RbKCa2F6 (space group Fm-3m, No. 225) was studied in vdW-DF2 (remark: doubtful), where its hole eff. mass (directional harmonic avg.) equals 3.810 m_e.

Within GGA-PBEsol, ZrSiSe4 (space group P-4m2, No. 115) (under an applied pressure of 1 GPa) is found to have an average volume per atom of 22 Å³/atom.

Li3SI (space group R3, No. 146) was studied in GGA-PBE, where its ΘD (elastic) equals 282.2 K.

K2NiF4-type strontium orthostannate (space group I4/mmm, No. 139) (-2% (001) biaxial strain) was studied in r²SCAN, where its hole eff. mass (directional harmonic avg.) equals 1.360 m_e, its energy relative to the unstrained structure equals 9.959 meV/atom and its ⟨σ∥⟩ (tension positive) equals -5.320 GPa.

Within optB88-vdW, FeCo6Ni5 (space group P3m1, No. 156) is found to have a D(E) averaged from about 0.4 eV below to about 0.4 eV above EF of 1.119 states/eV per atom, a spin polarization near the Fermi level of -56.48 % and a largest on-site spin moment of 2.451 μB.

Within SevenNet-l3i5 (machine-learned potential), Sr3Nb2SnO9 (space group P-3m1, No. 164) is found to have a formation energy per atom of -2.5 eV/atom.

double perovskite BYNO ((110)-plane biaxial strain: +1.5%, cell clamped out of plane) was studied in GGA-PBE (remark: doubtful), where its εs equals 137. Experimentally, unstrained Ba2YNbO6 (Fm-3m) has a static permittivity of 29 (ceramic, 300 K, at 4.9 GHz).

GeSi4 (space group R-3m, No. 166) was studied in GGA-PBE, where its formation energy per atom equals 0.0 eV/atom.